Fe_2 cluster on α-cristobalite SiO2(101) (2.4 OSiMe3/nm², 2.4 OH/nm²); r2SCAN+rVV10 (remark: this method missed its lab check; reactions weren't searched for, so a lower one may exist); energy of a form that breaks surface bonds, relative to the lowest intact form: -1.76 eV
a 6-atom Co cluster on bare wurtzite ZnO(10-10); r2SCAN+rVV10 (remark: this method missed its lab check; reactions weren't searched for, so a lower one may exist); energy of a form that breaks surface bonds, relative to the lowest intact form: -0.32 eV